First-principles data

[r2SCAN+rVV10] GaEt3 adsorbed on bare hexagonal La2O3(0001), coverage 0.83 per nm², intact: shortest bond from adsorbate Ga to surface O = 1.98 Å, maximum adsorption-induced Ga–C bond length change = 0.042 Å